Pnma Cr3C2(001) on I41/a BaWO4(001); r2SCAN+rVV10 (remark: this method failed a lab check: work of separation); work of separation 1.78 J/m2
Bi2Te2S(0001) [R-3m]/HfO2(100) [Pca21] interface; r2SCAN+rVV10; work of separation 0.34 J/m2; minimum interfacial distance 3.20 angstrom; interfacial dipole -0.45 eV
bilayer Zr2PS2; r2SCAN+rVV10; normal stiffness 62.1 GPa/nm; shear stiffness 16.7 GPa/nm; vertical separation Δz from the lower layer's top atom to the upper layer's bottom atom 2.942 angstrom
ScSi on an AlSb(110) substrate; r2SCAN with HSE06 band edges (remark: this method failed a lab check: a barrier's change between two contacts on one III–V crystal; this method failed a lab check: a barrier's change between two nitrides or other such compounds on Si or Ge); n-type SBH 0.77 eV; p-type SBH 0.80 eV
a-P0.8Sc0.2O2.3 on GaN; r2SCAN (remark: a learned potential made the glass); mass density of the insulator 2.219 g/cm3; insulator ε_∞ 2.248
SrBi2O4(100) [C2/m]/NaInSe2(10-14) [R-3m] interface; r2SCAN+rVV10; work of separation 0.38 J/m2; minimum interfacial distance 2.26 angstrom; interfacial dipole -0.87 eV
largely disordered Hf3La gate on a-HfO2, with 4.5 O/nm² at the interface; r2SCAN (remark: a learned potential made the glass; this method failed its lab check); effective work function 3.309 eV
Co3Zr on amorphous ZrO2; r2SCAN with HSE06 band edges (remark: a learned potential made the glass; doubtful); p-type SBH 3.897 eV
vertical MoS2/phosphorene heterostructure of monolayers; r2SCAN+rVV10; binding energy per unit area 19.10 meV/Å^2; vertical distance between the layers 3.397 angstrom; interfacial dipole 0.024 eV
MgO(100) [Fm-3m]/InSe(0001) [P-6m2] interface; r2SCAN+rVV10; work of separation 0.30 J/m2; minimum interfacial distance 3.21 angstrom; interfacial dipole 0.02 eV
Cd on an InP(100) substrate; r2SCAN with HSE06 band edges (remark: this method failed a lab check: a barrier's change between two contacts on one III–V crystal; this method failed a lab check: a barrier's change between two nitrides or other such compounds on Si or Ge); n-type SBH 0.70 eV; p-type SBH 0.63 eV
epitaxial SrZrO3 on Ge(001), with 4 added O atoms; r2SCAN+rVV10 (remark: not checked against measurements); out-of-plane ε_∞ of the film 4.37